- NiGaF6 [R-3]: r2SCAN+U (remark: without LO-TO splitting) highest-frequency Γ mode without LO–TO splitting 637 cm^-1
- Cu2P7 [C2/m]: r²SCAN (remark: without LO-TO splitting) highest-frequency Γ mode without LO–TO splitting 503 cm^-1
- Rh2(SeO3)3 [P6_3/m]: r²SCAN (remark: without LO-TO splitting) highest-frequency Γ mode without LO–TO splitting 869 cm^-1
- orthorhombic AIS: r²SCAN (remark: without LO-TO splitting) highest-frequency Γ mode without LO–TO splitting 329 cm^-1
- cesium hexatantalate [I4/m]: r²SCAN (remark: without LO-TO splitting) highest-frequency Γ mode without LO–TO splitting 849 cm^-1
- Lu3TaO7 [C222_1]: r²SCAN (remark: without LO-TO splitting) highest-frequency Γ mode without LO–TO splitting 912 cm^-1
- MnPtSbO6 [Pc]: r2SCAN+U (remark: without LO-TO splitting) highest-frequency Γ mode without LO–TO splitting 773 cm^-1
- zinc orthoborate [P-1]: r²SCAN (remark: without LO-TO splitting) highest-frequency Γ mode without LO–TO splitting 1367 cm^-1
- Al5Sb3Te3 [Pmm2]: r2SCAN+rVV10 (remark: without LO-TO splitting) highest-frequency Γ mode without LO–TO splitting 362 cm^-1
- AlCrSe3 [Pnma]: r²SCAN (remark: without LO-TO splitting) highest-frequency Γ mode without LO–TO splitting 409 cm^-1
- lithium ammonium monofluorophosphate [P2_1/c]: r2SCAN+rVV10 (remark: without LO-TO splitting) highest-frequency Γ mode without LO–TO splitting 3372 cm^-1
- CaTi4O8 [P-1]: r2SCAN+U (remark: without LO-TO splitting) highest-frequency Γ mode without LO–TO splitting 677 cm^-1
- iron pyroborate [P-1]: r2SCAN+U (remark: without LO-TO splitting) highest-frequency Γ mode without LO–TO splitting 1460 cm^-1
- CsNbB2O6 [Pmn21]: r²SCAN (remark: without LO-TO splitting) highest-frequency Γ mode without LO–TO splitting 1519 cm^-1
- RbPrTe4 [P4/nbm]: r2SCAN+rVV10 (remark: without LO-TO splitting) highest-frequency Γ mode without LO–TO splitting 180 cm^-1
- 1T-NbSe2 [P-3m1]: r2SCAN+rVV10 (remark: has imaginary modes; without LO-TO splitting) highest-frequency Γ mode without LO–TO splitting 309 cm^-1
- Ti3SnO8 [P2]: r²SCAN (remark: without LO-TO splitting) highest-frequency Γ mode without LO–TO splitting 804 cm^-1
- MnH2C6O4S [C2/c]: r2SCAN+rVV10 (remark: without LO-TO splitting) highest-frequency Γ mode without LO–TO splitting 3240 cm^-1
- BiSnIrO6 [P-31c]: r²SCAN (remark: has imaginary modes; without LO-TO splitting) highest-frequency Γ mode without LO–TO splitting 648 cm^-1
- Dy2Pd2Cd [P4/mbm]: r²SCAN (remark: without LO-TO splitting) highest-frequency Γ mode without LO–TO splitting 158 cm^-1
- BaRuSbO6 [P312]: r²SCAN (remark: without LO-TO splitting) highest-frequency Γ mode without LO–TO splitting 671 cm^-1
- Al4CON2 [I-42m]: r²SCAN (remark: without LO-TO splitting) highest-frequency Γ mode without LO–TO splitting 838 cm^-1
- calcium metasilicate-walstromite: r²SCAN (remark: without LO-TO splitting) highest-frequency Γ mode without LO–TO splitting 1055 cm^-1
- SrSbF5 [P2_1/c]: r²SCAN (remark: without LO-TO splitting) highest-frequency Γ mode without LO–TO splitting 587 cm^-1